Density: theory against experiment

tetragonal TiBe12: calculated: r2SCAN+rVV10 2.33 g/cm³; PBE 2.323 g/cm³; r2SCAN 2.33 g/cm³; PBEsol 2.324 g/cm³ | expt.: 2.26 g/cm³ (X-ray density)
Sr3Ge2O4Se3 (R3m): calculated: r2SCAN+rVV10 4.66 g/cm³ | expt.: 4.6 g/cm³ (trigonal, X-ray diffraction)
α-Ca2P2O7: calculated: r2SCAN 2.95 g/cm³ | expt.: 2.947 g/cm³ (α, 295.65 K); 2.95 g/cm³ (α, X-ray density, X-ray diffraction)
CdSiP2 (I-42d): calculated: r2SCAN 3.96 g/cm³; r2SCAN+rVV10 3.99 g/cm³; HSE06+D3 4.11 g/cm³; r2SCANh 3.97 g/cm³; PBE 3.88 g/cm³; optB86b-vdW 3.95 g/cm³; HSE06 3.96 g/cm³; PBEsol 4.02 g/cm³ | expt.: 3.97 g/cm³ (chalcopyrite, pycnometric)
ErSi (Pnma): calculated: r2SCAN 7.8 g/cm³; r2SCAN+rVV10 7.87 g/cm³ | expt.: 7.874 g/cm³ (FeB type, X-ray)
rhodonite (MnSiO3): calculated: r2SCAN+U 3.74 g/cm³ | expt.: 3.57 g/cm³ (rhodonite, single crystal, natural gem crystals, specific gravity); 3.727 g/cm³ (rhodonite); 3.58 g/cm³; 3.72 g/cm³ (298 K)
BaGeF6 (R-3m): calculated: PBE 4.592 g/cm³; r2SCAN+U 4.87 g/cm³; HSE06 4.777 g/cm³; PBE0 4.77 g/cm³; r2SCAN 4.86 g/cm³; r2SCAN+rVV10 4.97 g/cm³ | expt.: 4.56 g/cm³
beta-InCl: calculated: r2SCAN+rVV10 3.92 g/cm³; HSE06 3.999 g/cm³; PBE 3.98 g/cm³ | expt.: 4.18 g/cm³ (red form); 4.07 g/cm³ (α (red, orthorhombic))
NaHF2 (R-3m): calculated: r2SCAN 2.216 g/cm³; PBEsol 2.16 g/cm³; r2SCAN+rVV10 2.26 g/cm³; HSE06 2.14 g/cm³; PBE 2.058 g/cm³ | expt.: 2.14 g/cm³
Rb6HgSe4 (P63mc): calculated: r2SCAN+rVV10 4.23 g/cm³ | expt.: 4.19 g/cm³ (hexagonal, directly measured density); 4.192 g/cm³ (hexagonal, X-ray density, X-ray diffraction)
CeVO4 (I41/amd): calculated: PBE 4.81 g/cm³; r2SCAN+U 4.76 g/cm³ | expt.: 4.76 g/cm³ (kusuite, tetragonal); 4730 kg/m³, or 4.73 g/cm³ (295 K); 4.8 g/cm³ (wakefieldite, zircon type, calculated from X-ray cell, natural mineral with small Pb content)
CrS (C2/c): calculated: r2SCAN 4.18 g/cm³; r2SCAN+rVV10 4.28 g/cm³; HSE06 4.01 g/cm³ | expt.: 4.09 g/cm³ (monoclinic, theoretical density); 4.14 g/cm³ (monoclinic)
Er2O2S (P-3m1): calculated: r2SCAN 8.39 g/cm³; HSE06 8.38 g/cm³; PBEsol 8.454 g/cm³ | expt.: 8.16 g/cm³ (X-ray)
Al(H2PO4)3 (R3c): calculated: r2SCAN+rVV10 2.21 g/cm³ | expt.: 2.19 g/cm³ (hexagonal, anhydrous)
scacchite (MnCl2) (R-3m): calculated: r2SCAN+U+rVV10 3.05 g/cm³; r2SCAN 2.92 g/cm³; r2SCAN+rVV10 3.1 g/cm³; r2SCAN+U 2.88 g/cm³ | expt.: 2.98 g/cm³ (given as specific gravity); 3 g/cm³ (scacchite, X-ray cell); 2.977 g/cm³ (scacchite, 298 K, specific gravity); 2.93 g/cm³
LiCrP2O7 (P21): calculated: r2SCAN+U 3.07 g/cm³ | expt.: 3.09 g/cm³ (calculated from X-ray cell, X-ray diffraction)